DFT results

1. Rb2NiBr4Cl2 (I4/mmm): r2SCAN+U+rVV10 hyperbolic bandwidth 0.45 eV, mean imaginary dielectric constant ε₂ due to interband transitions at wavelengths of 800 to 2500 nm 5.3
2. U2Co3BeSi4 (P-4m2): r²SCAN main component Vzz of the EFG tensor at Be -0.22 ×10²¹ V/m², Be quadrupolar asymmetry parameter ηQ 0.09, absolute value of the nuclear quadrupole coupling constant of beryllium 0.279 MHz, highest NQR transition frequency for Be 0.140 MHz
3. C13H15FO2 (P-1): r2SCAN+rVV10 electron effective mass at 6° from the b axis 7.0 m_0, electron effective mass m* along a direction tilted 17° from the reciprocal axis a* 14 m_0, me* (21° from [10−1]) 21 m_0
4. Eu2ZnO2BrCl (I4mm): HSE06 calculated min. direct gap 2.42 eV
5. Pd5Cu7 (C2/m): r²SCAN ωp 5.84 eV, root-mean-square Fermi velocity 7.37 ×10⁵ m/s, interconnect figure of merit ρλ 10.8 ×10⁻¹⁶ Ω m², minimum plasma energy ħω_p 5.27 eV, ωp,max 6.49 eV, figure of merit ρλ along the optimal transport axis 8.24 ×10⁻¹⁶ Ω m²
6. Au6Zn5Ga (Cmmm): r²SCAN imaginary part of the interband dielectric function at 0.5 eV 68, imaginary part of the interband dielectric function at 0.75 eV 27, imaginary part of the interband dielectric function at 1 eV 15, imaginary part of the interband dielectric function at 1.25 eV 12, imaginary part of the interband dielectric function at 1.5 eV 15, imaginary part of the interband dielectric function at 2 eV 16
7. K2SnO3 (Pnma): r²SCAN hole eff. mass (a direction) 3.7 m_0, hole effective mass along the c axis 5.1 m_0
8. Y3RuO7 (Amm2), Mössbauer hyperfine parameters of 99Ru: r²SCAN Ru Mössbauer isomer shift with respect to ruthenium metal 0.10 mm/s, Mössbauer quadrupole coupling of ruthenium 0.48 mm/s, main component Vzz of the EFG tensor at Ru 6.23 ×10²¹ V/m², Ru quadrupolar asymmetry parameter ηQ 0.34